DFT results

formula & symmetry & system & theory & remark & isotropic ²⁷Al hyperfine coupling a [MHz] & axial ²⁷Al hyperfine coupling b (A∥ = a + 2b) [MHz] \\
\hline
alpha-aluminium oxide & - & Si substitutional on Al next to a vacancy on the Al sublattice (Si(Al)–V(Al)), charge 0, spin 1, about C1 symmetry, nucleus: Al with 6 O at 1.82 to 1.99 Å, 1.94 Å from the atom with the most spin & HSE06 & the isotropic part lacks core polarization & -11.4 & 0.62 \\
wurtzite AlN & P63mc & As on Al's site, charge +1, spin 1/2, about Cs symmetry, nucleus: Al with 4 N at 1.87 to 1.91 Å, 1.91 Å from the atom with the most spin & DD-PBE0 on HSE06 geometries & this charge is never the stable one; the isotropic part lacks core polarization & -8.01 & 0.72 \\